DFT results

Calculations on Mg on Ga's site next to Zn on Ga's site in wurtzite GaN in P63mc (charge 0, spin 1, about Cs symmetry, nucleus: Ga with 4 N at 1.93 to 1.95 Å, 3.76 Å from the atom with the most spin, mean of 2 alike) with HSE06 (remark: probably depends on the cell's size; the isotropic part lacks core polarization) yield a smallest-magnitude principal value of the ⁶⁹Ga hyperfine tensor of -26.8 MHz, an intermediate-magnitude principal value of the ⁶⁹Ga hyperfine tensor of -29.1 MHz and a ⁶⁹Ga A-tensor eigenvalue of largest magnitude of -29.9 MHz.